Simulation summary

- ordered Hf₀.₅Zr₀.₅O₂ (space group Pc, No. 7), C replacing O paired with Mg replacing Hf, polar orthorhombic phase, Hf and Zr in alternate (001) planes, charge -1, spin 1/2, on the O site with 2 Hf and 1 Zr at a mean 2.11 Å, about C1 symmetry, nucleus: Zr with 6 O at 2.06 to 2.44 Å and 1 C at 2.31 Å, 2.31 Å from the atom with the most spin: HSE06 quadrupole interaction constant eQV_zz/h for zirconium-91 34.8 MHz, EFG asymmetry (V_xx − V_yy)/V_zz 0.75, spin density integrated over the atom's Voronoi cell 0.039 electrons, s contribution to the site's PAW-sphere spin magnetisation 0.008 electrons, p-orbital spin population in the atom's PAW sphere 0.002 electrons, N_d↑ − N_d↓ in the atom's PAW sphere 0.022 electrons
- monoclinic ZrO₂, Mg replacing Zr paired with H in an interstitial position, charge 0, spin 1/2, about C1 symmetry, nucleus: Zr with 7 O at 2.08 to 2.19 Å, 2.08 Å from the atom with the most spin: PBEsol on HSE06 geometries (remark: this charge is never the stable one) quadrupole interaction constant eQV_zz/h for zirconium-91 -35.4 MHz, spin density integrated over the atom's Voronoi cell -0.015 electrons